Computed values

crystal; space group; theory; valence-band separation Ev1 − Ev2 [eV]
PbCs2Br3Cl; Immm; r²SCAN+rVV10; 1.27